{"compound": "Sc₆O₃N₂", "space_group": "C2/m, #12", "method": "DFT-HSE06", "calculated band gap [eV]": 0.0}
{"compound": "In6AlAs6P", "space_group": "R3m", "system": "-1% biaxial strain in the (0001) plane", "method": "DFT-HSE06", "calculated band gap [eV]": 0.8}
{"compound": "InLu5N6", "space_group": "C2/m", "method": "DFT-r2SCAN", "calculated band gap [eV]": 1.0}
{"compound": "Ag2SnGeSi2P6", "space_group": "P1", "system": "P1 order with 57% unlike pairs", "method": "HISS", "calculated band gap [eV]": 0.7}